Simulation summary

1. Ni(tmeda)Cl2 → SiH4 thermal ALD cycle for NiSi on Ni/Si-terminated NiSi(010) (axes b < a < c), doses: 10 Pa for 2 s then 100 Pa for 10 s, with 5 s purges, tmeda: tetramethylethylenediamine: a mean-field microkinetic model on r2SCAN+rVV10//rev-vdW-DF2 (worse than guessing on published processes) (remark: this model missed its lab check; growth from the precursor alone may be false; the model has no sink for the precursor's carbon, so any that stays limits growth; some by-products' volatility is assumed; the precursor may be bound too weakly, as this method favours another spin; saturation is unsure, as dense layers rebuild the surface; self-limited growth, off the film's composition) net areal density of Ni atoms added per cycle at 100 °C 2.1 atoms/nm², net areal density of Si atoms added per cycle at 100 °C 4.1 atoms/nm², net areal density of Ni atoms added per cycle at 200 °C 5.4 atoms/nm², net areal density of Si atoms added per cycle at 200 °C 11 atoms/nm²
2. thermal ALD of NiSi2 on Si-terminated NiSi2(111) using Ni(EtCp)2 and SiH3Cl dosed in that order, doses: 10 Pa for 2 s then 100 Pa for 10 s, with 5 s purges: a mean-field microkinetic model on rev-vdW-DF2 (worse than guessing on published processes) (remark: this model missed its lab check; growth from the precursor alone may be false; the model has no sink for the precursor's carbon, so any that stays limits growth; saturation is unsure, as dense layers rebuild the surface; unlimited, CVD-like growth from an endless supply of gas, off the film's composition) net areal density of Ni atoms added per cycle at 200 °C 2.0 atoms/nm², net areal density of Si atoms added per cycle at 200 °C 0.065 atoms/nm², net areal density of Ni atoms added per cycle at 400 °C 750 atoms/nm², net areal density of Si atoms added per cycle at 400 °C 17 atoms/nm²
3. AB thermal ALD cycle for Ni on Ni(111) with A = Ni(Me-amd)2 and B = H2, doses: 10 Pa for 2 s then 100 Pa for 10 s, with 5 s purges, Me-amd: N,N'-dimethylacetamidinate: a mean-field microkinetic model on optB88-vdW//rev-vdW-DF2 (worse than guessing on published processes) (remark: this model missed its lab check; the model has no sink for the precursor's carbon, so any that stays limits growth; self-limited growth) net areal density of Ni atoms added per cycle at 300 °C 0.43 atoms/nm², net areal density of Ni atoms added per cycle at 400 °C 2.4 atoms/nm²